Calculated properties

[DFT (PBE)] TiMoSi (space group Ima2), Ta substituting for Mo, 25% Ta: density of states within about 0.4 eV of the Fermi energy = 0.744 states/eV per atom
[DFT (PBE)] Hf3ZrAu6In6 (space group #121): density of states within about 0.4 eV of the Fermi energy = 0.613 states/eV per atom, formation energy referenced to the P-4m2 phases of Zr2Au3In3 and Hf2Au3In3 = 5.654 meV atom⁻¹
[DFT-LDA] Zr6NiTe2 (space group #189), hafnium at the zirconium position (14-fold site), 8.33% Hf substitution: density of states within about 0.4 eV of the Fermi energy = 0.715 states/eV per atom
[DFT (PBEsol)] Pt, neutral vacancy, 27-atom simulation cell: density of states within about 0.4 eV of the Fermi energy = 1.430 states/eV per atom
[DFT (PBEsol)] CaAu2Cd (space group #225), silver at the gold position, substituted fraction x = 1/16: density of states within about 0.4 eV of the Fermi energy = 0.364 states/eV per atom
[revPBE+D3(BJ)] ordered GaSb0.75P0.25 (space group #215) (remark: doubtful): density of states within about 0.4 eV of the Fermi energy = 0.037 states/eV per atom
[WC] TiNbC2 (space group #166): density of states within about 0.4 eV of the Fermi energy = 0.311 states/eV per atom
[r²SCAN+rVV10] PtNiSi2 (space group #31), indium at the silicon position (site 2 of 2), 25% In substitution: density of states within about 0.4 eV of the Fermi energy = 0.351 states/eV per atom
[DFT (r2SCAN)] A15 Nb3Al (space group Pm-3n): density of states within about 0.4 eV of the Fermi energy = 1.205 states/eV per atom
[RPBE] NbAl12 (space group #204), gallium at the aluminum position, substituted fraction x = 1/24: density of states within about 0.4 eV of the Fermi energy = 0.460 states/eV per atom
[LAK] TiTaGe2Si2 (space group #22): density of states within about 0.4 eV of the Fermi energy = 0.278 states/eV per atom
[DFT (PBE)] ordered Sn0.25Ge0.75 (space group #160): density of states within about 0.4 eV of the Fermi energy = 0.101 states/eV per atom
[DFT (PBE)] Li5Al4 (space group #164): density of states within about 0.4 eV of the Fermi energy = 0.164 states/eV per atom
[DFT (PBE)] LuScSbBi (space group #160), neutral lithium interstitial, 28-atom simulation cell: density of states within about 0.4 eV of the Fermi energy = 0.210 states/eV per atom
[DFT (r2SCAN)] Heusler MnCo2Si: density of states within about 0.4 eV of the Fermi energy = 0.269 states/eV per atom, degree of spin polarisation around EF = 95.92 %, max. atomic spin moment ms = 3.021 μ_B [lab value: ordered moment 3.6 μB (L21, for Mn)]
[DFT (r2SCAN)] SrMg2 Laves phase: density of states within about 0.4 eV of the Fermi energy = 0.715 states/eV per atom
[DFT (r2SCAN)] Hf2Ti2C3N (space group #160): density of states within about 0.4 eV of the Fermi energy = 0.176 states/eV per atom
[r²SCAN+D3(BJ)] TiMo2TaS8 (space group #25), neutral sulfur on the molybdenum site (site 1 of 2), 24-atom simulation cell: density of states within about 0.4 eV of the Fermi energy = 0.428 states/eV per atom
[PW91] HfZr3Ti2N6 (space group Amm2): density of states within about 0.4 eV of the Fermi energy = 0.369 states/eV per atom
[r²SCAN+rVV10] TaWS3Se (space group #156): density of states within about 0.4 eV of the Fermi energy = 0.362 states/eV per atom
[DFT (PBEsol)] WTiSi2 (space group #187), gallium at the silicon position, 25% Ga substitution: density of states within about 0.4 eV of the Fermi energy = 0.566 states/eV per atom
[DFT (r2SCAN)] TaMo (space group #166), neutral molybdenum monovacancy (next to 6 Mo and 2 Ta), 32-atom simulation cell: density of states within about 0.4 eV of the Fermi energy = 0.822 states/eV per atom
[DFT (PBEsol)] FeNiB (space group #46): density of states within about 0.4 eV of the Fermi energy = 0.809 states/eV per atom, degree of spin polarisation around EF = -38.87 %, max. atomic spin moment ms = 1.757 μ_B
[DFT (PBEsol)] Ti2RuCN2 (space group #44) (remark: doubtful: it relaxed to a cell whose proportions differ from the given one's by over 8%): density of states within about 0.4 eV of the Fermi energy = 0.258 states/eV per atom